Computed values

tetragonal Ge2Pt7V [I4/mmm]; GGA-PBEsol; density of electronic states g(E) within roughly 0.4 eV on either side of the Fermi level 0.599 states/eV per atom; spin polarization around the Fermi energy 21.03 %; max. atomic spin moment ms 0.935 μ_B
rhombohedral Mo3N2 [R-3c], (10-11) facet, 6.2 Å film; HSE03; computed energy band gap 0.00 eV
rhombohedral In14Ni3Pd3 [R3m], Pb at the In position (PbIn) (next to 4 In and 3 Ni), 1 in 28; HSE06 hybrid DFT (remark: doubtful: the k-mesh, or the interpolation on it, may be too coarse); density of electronic states g(E) within roughly 0.4 eV on either side of the Fermi level 0.187 states/eV per atom
triclinic SSiTe [P-1], Sb at the Si position (SbSi), 1 in 12; r2SCAN+D3(BJ); computed widest band gap in the vicinity of the Fermi level 1.054 eV; computed highest occupied to lowest unoccupied eigenvalue gap 0.133 eV
rhombohedral AlGa4P5 [R3m]; PET-OMat-S (machine-learned potential); Hill-averaged shear modulus GH 49.34 GPa; polycrystalline Young's modulus (Hill) 121.8 GPa; elastic tensor component C11 150.3 GPa; elastic tensor component C12 44.14 GPa; elastic tensor component C13 34.61 GPa; elastic tensor component C33 160.0 GPa
monoclinic yttrium monocarbide [C2/m], (0 1 0) facet, 5.2 Å film; SevenNet-l3i5 (machine-learned potential); specific surface energy 0.92 J m-2
MoAl5 [R-3c], Au substituting for Mo, 1 in 8; HSE06 hybrid DFT; ΔE_sub 2.41 eV
rhombohedral Rh3Zn [R-3m], In at the Zn position (InZn) (site 2 of 2), 1 in 9; r2SCAN+SOC; density of electronic states g(E) within roughly 0.4 eV on either side of the Fermi level 1.072 states/eV per atom
monoclinic Pb5S2SeTe2 [C2], Bi at the S position (BiS) (site 1 of 2), 1 in 6; LAK (remark: doubtful: it includes the strain energy of another functional's geometry); ΔE_sub 2.58 eV
monoclinic CaN4P2 [Cc], Sb at the P position (SbP) (site 2 of 2), 1 in 8; r2SCAN meta-GGA; ΔE_sub 4.15 eV
triclinic AgO6V2 [P-1], (1 1 0) facet, 9.9 Å film; GGA-PBEsol; E_vac − E_CBM 6.54 eV
Mo3NbS4Se4, isolated sheet; HSE06 hybrid DFT; density of electronic states g(E) within roughly 0.4 eV on either side of the Fermi level 0.198 states/eV per atom
tetragonal FeLaP2Ru [I-4m2], (1 0 0) facet, 9.8 Å film; DFT-LDA; density of electronic states g(E) within roughly 0.2 eV on either side of the Fermi level 0.732 states/eV per atom
orthorhombic bismuth oxysulphide [Pnnm], (0 0 1) facet, 9.5 Å film; GGA-PBEsol (remark: doubtful: this method may have relaxed the cell to another structure than the given one); ionization potential (IP) 4.48 eV
triclinic Ga2MgS2Se2 [P1]; r2SCAN meta-GGA; me* 0.25 m₀
monoclinic lead metastannate [C2/m], (1 0 0) facet, 12.6 Å film; vdW-DF2; E_vac − E_CBM 4.68 eV